* tetragonal V3As2O9 in P4bm, tetragonal, double counting: following, kelvin: 600: r2SCAN+DMFT at 600 K, paramagnetic calculated paramagnetic-phase band gap from dynamical mean-field theory 1.6 eV, maximum single-axis long-lived local moment of the paramagnetic phase from DMFT 1.03 μB, maximum instantaneous local moment along a single axis (DMFT) 1.59 μB
* trigonal CoNi2 in P-3m1, trigonal, j: 1.2, double counting: fixed, kelvin: 600: r2SCAN+DMFT at 600 K with J = 1.2 eV and a fixed double counting, paramagnetic calculated paramagnetic-phase band gap from dynamical mean-field theory 0.0 eV, maximum single-axis long-lived local moment of the paramagnetic phase from DMFT 1.05 μB, maximum instantaneous local moment along a single axis (DMFT) 1.72 μB
* tetragonal Ag2BiCu4O8 in I4/mmm, tetragonal, double counting: following, kelvin: 600: r2SCAN+DMFT at 600 K, paramagnetic calculated paramagnetic-phase band gap from dynamical mean-field theory 0.0 eV
* rhombohedral TiV2Tc2 in R-3m, rhombohedral, double counting: fixed, kelvin: 1200: r2SCAN+DMFT at 1200 K with a fixed double counting, paramagnetic calculated paramagnetic-phase band gap from dynamical mean-field theory 0.0 eV, mass enhancement m*/m from DFT+DMFT 1.15